Computed values

According to vdW-DF2, SiMe3(NMe2) adsorbed on bare cubic TaN(100), distorted (coverage 0.65 per nm², intact) (remark: the thin slab distorts; the surface is metastable, as it has a lower form; at best metastable, as a reacted form is lower in r2SCAN+rVV10) has a shortest bond from adsorbate N to surface Ta of 2.70 Å.
According to rev-vdW-DF2, Hf[N(CH3)2]4 on pristine Ta(110) (intact molecule, surface coverage 0.81 nm^-2) has a shortest bond from adsorbate N to surface Ta of 2.27 Å.